{"formula": "a stack of MoS2, MoS2 and WS2 (bottom to top) in AbA BcB CbC stacking", "case": "sites lettered from the bottom, anions in capitals, strained to a common lattice", "xc": "HSE06 on r2SCAN+rVV10 geometries", "remark": "not checked against measurements", "layer 2 character of the conduction-band minimum (bottom layer = 1) [%]": 0.00, "layer 3 character of the conduction-band minimum (bottom layer = 1) [%]": 0.00}